Compound; Case; Method; Remark; Result
Ag at the Σ13 (510)[001] symmetric tilt grain boundary in fcc Cu; substitutional at a Cu site 1.2 Å from the GB plane, one solute per 0.98 nm²; r²SCAN; this method missed its lab check; segregation energy from substitutional solution in bulk copper (negative when the solute is bound) -0.17 eV
Ta at the coincidence interface of Cu(111) with Ti-terminated TiN(111); one solute atom per 0.66 nm², matched at 4:3 surface cells, rotated by 30°, TiN strained by -2.4% and -2.4%; RPBE; "not checked against measurements; an idealized interface, with no sites tried inside the TiN"; E_seg,min (from a bulk Cu substitutional site, negative if bound) -0.51 eV
aluminum at the coincidence-lattice interface between the (111) face of Cu and the (0001) face of Ru; on the Cu site 3.2 Å from the interface, 1 solute atom per 0.72 nm², 13:12 surface cell match, 16.1° rotation, Ru strained by -2.7% and -2.7%; r²SCAN; "not checked against measurements; an idealized interface, with no sites tried inside the Ru"; segregation energy from substitutional solution in bulk copper (negative when the solute is bound) -0.04 eV
Mn at the Cu(111)/TaN(0001) coincidence interface with N-terminated WC-type TaN; one impurity atom per 0.66 nm², near-coincidence match of 4:3 surface cells, in-plane rotation 30°, misfit accommodated by straining TaN -0.6% and -0.6%; GGA-PBEsol; "not checked against measurements; an idealized interface, with no sites tried inside the TaN"; E_seg,min (from a bulk Cu substitutional site, negative if bound) -1.01 eV